When a neutral Si vacancy (site 2 of 2) in Sn3Si2 (Imma) (30-atom cell) is calculated with HSE06, the density of states within about 0.4 eV of the Fermi level is 0.225 states/eV per atom.

When a neutral O vacancy in Ba3NiN2O (P4/mmm) (28-atom cell) is calculated with PBEsol (remark: doubtful: the moment doesn't fit the electron count, so bands are partly filled on this k-mesh), the density of states within about 0.4 eV of the Fermi level is 0.421 states/eV per atom, the spin polarisation near the Fermi level is -28.73 %, the net spin moment of the cell is 5.819 μB and the largest spin moment on one atom is 0.815 μB.

When the point defect Pb(As) (site 1 of 2) in trigonal Hf2As (hafnium arsenide) (P31m) (1 out of 9) is calculated with r2SCAN, the density of states within about 0.4 eV of the Fermi level is 0.588 states/eV per atom.

When Pt substituting for Ir in Mo2Ir3Rh3 (P-6m2) (1 in 9) is calculated with r2SCAN+rVV10, the density of states within about 0.4 eV of the Fermi level is 0.733 states/eV per atom.

We ran GAM on a neutral N interstitial in Mg2Au4AgZn (P4/mmm) (32-atom cell) and found that its density of states within about 0.4 eV of the Fermi level is 0.259 states/eV per atom.

We ran PBEsol on the point defect Y(Zr) (site 1 of 4) in trigonal Zr5Te6 (zirconium telluride) (P-3m1) (1 out of 15) and found that its density of states within about 0.4 eV of the Fermi level is 0.612 states/eV per atom.

We ran PBEsol on orthorhombic W2BC2 (Imm2) and found that its density of states within about 0.4 eV of the Fermi level is 0.413 states/eV per atom.

When tetragonal Sc-Ti-Ni-Pd compound Sc2Ti2Ni7Pd5 (I-42m) is calculated with LDA, the density of states within about 0.4 eV of the Fermi level is 0.778 states/eV per atom.

When Cd substituting for Sb (9-fold site) in BaPd6Sb4 (P-6m2) (1 in 12) is calculated with PBEsol, the density of states within about 0.4 eV of the Fermi level is 0.480 states/eV per atom.

We ran EV93 on the point defect Ir(Fe)^× (next to 4 Fe and 4 Ir) in cubic Ti-Fe-Ir compound TiFe2Ir (F-43m) (32-atom simulation cell) and found that its density of states within about 0.4 eV of the Fermi level is 0.555 states/eV per atom, its spin polarisation near the Fermi level is -20.99 %, its net spin moment of the cell is 37.39 μB and its largest spin moment on one atom is 2.909 μB.

We ran r2SCAN on a neutral Co vacancy in W2Rh3Co3 (P-6m2) (24-atom cell) and found that its density of states within about 0.4 eV of the Fermi level is 0.626 states/eV per atom, its spin polarisation near the Fermi level is -10.69 %, its net spin moment of the cell is 9.594 μB and its largest spin moment on one atom is 1.555 μB.

When monoclinic V3NiO8 (vanadium nickel oxide) (C2) is calculated with LDA, the density of states within about 0.4 eV of the Fermi level is 0.511 states/eV per atom and the largest spin moment on one atom is 0.000 μB.

We ran r2SCAN on tetragonal Mg-In-Ga compound Mg5In4Ga (P4/mmm) and found that its density of states within about 0.4 eV of the Fermi level is 0.348 states/eV per atom.

When rhombohedral Ti-Pd-Al compound Ti3Pd2Al2 (R-3m) is calculated with r2SCAN+D3(BJ)-ATM, the density of states within about 0.4 eV of the Fermi level is 0.518 states/eV per atom, the spin polarisation near the Fermi level is 25.11 % and the largest spin moment on one atom is 1.293 μB.

When Ca2Cu4Zn3Al (P-4m2) is calculated with HISS, the density of states within about 0.4 eV of the Fermi level is 0.356 states/eV per atom.

When the point defect Ru(Ta) (site 1 of 3) in trigonal Nb2Ta3C2N3 (P3m1) (1 out of 12) is calculated with r2SCAN, the density of states within about 0.4 eV of the Fermi level is 0.324 states/eV per atom.

We ran MS0 on the point defect V(Al)^× (site 1 of 3) in rhombohedral Ca-Y-Al compound Ca2YAl9 (R-3m) (48-atom simulation cell) and found that its density of states within about 0.4 eV of the Fermi level is 0.393 states/eV per atom.

We ran HSE06 on the point defect C(S) in hexagonal TiS (titanium sulfide) (P-6m2) (1 out of 27) and found that its density of states within about 0.4 eV of the Fermi level is 0.202 states/eV per atom.

We ran PBEsol on As substituting for Sn (8-fold site) in La2Rh4AgSn3 (C222) (1 in 9) and found that its density of states within about 0.4 eV of the Fermi level is 0.601 states/eV per atom.

We ran r2SCAN+rVV10+SOC on WMoNi2 (P4/mmm) and found that its density of states within about 0.4 eV of the Fermi level is 0.908 states/eV per atom.

When the point defect Al(Ga) (5-fold site) in orthorhombic Ba2Zn4Ga3Ge (barium zinc gallium germanide) (C222) (1 out of 9) is calculated with r2SCAN+rVV10, the density of states within about 0.4 eV of the Fermi level is 0.416 states/eV per atom.

When the point defect W(Ti) (next to 5 C and 1 N) in monoclinic NbTiCN (C2/m) (1 out of 12) is calculated with r2SCAN+rVV10, the density of states within about 0.4 eV of the Fermi level is 0.381 states/eV per atom.

We ran BEEF-vdW on hexagonal Y10In3Te3 (yttrium indium telluride) (P-62m) and found that its density of states within about 0.4 eV of the Fermi level is 0.832 states/eV per atom.

We ran r2SCAN+SOC on the point defect Zr(V) (site 1 of 3) in orthorhombic Nb-V-Ni compound NbVNi (Amm2) (1 out of 12) and found that its density of states within about 0.4 eV of the Fermi level is 1.092 states/eV per atom.